First-principles data

In$_{2}$PAs (P3m1, No. 156); MACE-MPA-0 (machine-learned potential) (remark: without LO-TO splitting); highest Γ-point phonon frequency 323 cm⁻¹
Hf$_{2}$CSe MAX phase; r²SCAN; theoretical electronic band gap 0.00 eV
SnLi$_{10}$P$_{2}$S$_{12}$ (P4$_{2}$mc, No. 105); r2SCAN+SOC; effective mass of electrons 0.46 m0
c-indium sesquioxide, -0.75% isotropic strain within the (111) plane; r²SCAN; E(ε) − E(0) 1.358 meV/atom; average in-plane stress (tensile positive) -1.971 GPa